Calculated properties

When Al2Nb (P6/mmm) is calculated with r²SCAN, the density of states within about 0.2 eV of the Fermi level is 0.585 states/eV per atom and the mean Fermi velocity is 4.379 10⁵ m/s.

When IrFeVGe (F-43m, No. 216) is calculated with GGA-PBE (remark: not the ground state), the density of states within about 0.2 eV of the Fermi level is 0.784 states/eV per atom, the mean Fermi velocity is 1.939 10⁵ m/s and the largest spin moment on one atom is 1.815 μB.

When B2 PdCu (Pm-3m) is calculated with GGA-PBE (remark: doubtful), the density of states within about 0.2 eV of the Fermi level is 0.715 states/eV per atom.

When NiPdPtFe (Pmmm, No. 47) is calculated with GGA-PBE, the density of states within about 0.2 eV of the Fermi level is 0.841 states/eV per atom, the mean Fermi velocity is 3.271 10⁵ m/s, the spin polarisation near the Fermi level is -54.91 % and the largest spin moment on one atom is 3.150 μB.

When Sn3Ir2Fe (Cmmm, No. 65) (lattice parameters set to FeCo2Sn3 values) is calculated with DFT-LDA, the density of states within about 0.2 eV of the Fermi level is 0.869 states/eV per atom, the spin polarisation near the Fermi level is -65.55 % and the largest spin moment on one atom is 1.175 μB.

We ran r²SCAN on WN (P63mc, No. 186) (at 8 GPa) and found that its density of states within about 0.2 eV of the Fermi level is 0.643 states/eV per atom and its mean Fermi velocity is 4.228 10⁵ m/s.

When CuAl (P-6m2, No. 187) (+2% strain applied along the [1-100] axis) is calculated with GGA-PBEsol, the density of states within about 0.2 eV of the Fermi level is 0.248 states/eV per atom, the mean Fermi velocity is 8.317 10⁵ m/s, the energy relative to the unstrained cell is 1.279 meV/atom and the uniaxial stress, positive in tension is 2.008 GPa.

When ordered W0.5Mo0.5N (P-3m1, No. 164) (strained +3% in shear between [0001] and [1-100]) is calculated with GGA-PBE, the density of states within about 0.2 eV of the Fermi level is 0.453 states/eV per atom, the mean Fermi velocity is 7.118 10⁵ m/s, the energy relative to the unstrained cell is 7.679 meV/atom and the shear stress is 8.095 GPa.

When CsRbFe4As4 (C2/m) (spins alternating (110) planes) is calculated with GGA-PBEsol, the density of states within about 0.2 eV of the Fermi level is 1.132 states/eV per atom, the largest spin moment on one atom is 1.485 μB and the energy relative to the ferromagnetic start is 34.68 meV per Fe atom.

We ran GGA-PBE on TaSiC2 (P3m1) and found that its density of states within about 0.2 eV of the Fermi level is 0.268 states/eV per atom.

We ran r2SCAN+rVV10 on Ge2InSbTe5 (P3m1, No. 156) (+1.6% strain applied along the [1-100] axis) and found that its density of states within about 0.2 eV of the Fermi level is 0.269 states/eV per atom, its energy relative to the unstrained cell is 1.133 meV/atom and its uniaxial stress, positive in tension is 0.825 GPa.

We ran GGA-PBE on TiZrHfN3 (P3m1, No. 156) ((0001) biaxial strain, ε = +0.75%) and found that its density of states within about 0.2 eV of the Fermi level is 0.348 states/eV per atom.

When NbWIr6 (P-6m2) is calculated with optB86b-vdW, the density of states within about 0.2 eV of the Fermi level is 0.453 states/eV per atom.

We ran GGA-PBEsol on Cu3CdS4 (P3m1, No. 156) and found that its density of states within about 0.2 eV of the Fermi level is 0.666 states/eV per atom.

We ran GGA-PBEsol on L21 Pd2MnGe and found that its density of states within about 0.2 eV of the Fermi level is 0.498 states/eV per atom, its mean Fermi velocity is 5.604 10⁵ m/s, its spin polarisation near the Fermi level is -10.99 % and its largest spin moment on one atom is 3.768 μB.

When Co6WTa (P-6m2, No. 187) is calculated with GGA-PBEsol, the density of states within about 0.2 eV of the Fermi level is 0.959 states/eV per atom.